{"formula": "anti-Ruddlesden-Popper Sr4P2O", "sg": "I4/mmm", "xc": "r2SCAN+rVV10", "magnetic moment [μB/atom]": 0.0}
{"formula": "Sr24InSb8O3(BO3)7", "sg": "P-6m2", "xc": "r2SCANh", "magnetic moment [μB/atom]": 0.0}
{"formula": "Cu₃SiSe₄", "sg": "I4̄2m, No. 121", "xc": "HSE06+D3", "magnetic moment [μB/atom]": 0.0}
{"formula": "lorenzenite (Na₂Ti₂Si₂O₉)", "xc": "r²SCAN", "magnetic moment [μB/atom]": 0.0}
{"formula": "RbLiSnO₂", "sg": "C2/m, No. 12", "xc": "r2SCAN+rVV10", "magnetic moment [μB/atom]": 0.0}
{"formula": "UNiAs₂", "sg": "P4/nmm, No. 129", "xc": "PBEsol", "magnetic moment [μB/atom]": 0.0}
{"formula": "ScMoB₄", "sg": "P6/mmm, No. 191", "xc": "r²SCAN", "magnetic moment [μB/atom]": 0.0}
{"formula": "AgMg₂GaTe₄", "sg": "I4̄2m, No. 121", "xc": "r2SCANh", "magnetic moment [μB/atom]": 0.0}
{"formula": "Zr₃N₂", "sg": "C2/m, No. 12", "xc": "r²SCAN", "magnetic moment [μB/atom]": 0.0}
{"formula": "CaAu₂In", "sg": "Fm3̄m, No. 225", "xc": "r2SCAN+rVV10", "magnetic moment [μB/atom]": 0.0}
{"formula": "Ca₃SiO₄Cl₂", "sg": "P2₁/c, No. 14", "xc": "r²SCAN", "magnetic moment [μB/atom]": 0.0}
{"formula": "BaCrTeO₆", "sg": "C2, No. 5", "xc": "r2SCAN+U", "magnetic moment [μB/atom]": 0.0}
{"formula": "La₂Te", "sg": "I4/mmm, No. 139", "xc": "r2SCAN+rVV10", "magnetic moment [μB/atom]": 0.0}
{"formula": "Zn3Al2Te6", "sg": "C2", "xc": "r2SCAN+rVV10", "magnetic moment [μB/atom]": 0.0}
{"formula": "Y2ScCu4Ge4", "sg": "Immm", "xc": "r²SCAN", "magnetic moment [μB/atom]": 0.0}
{"formula": "ZrCoGe", "sg": "Pnma", "xc": "r²SCAN", "magnetic moment [μB/atom]": 0.0}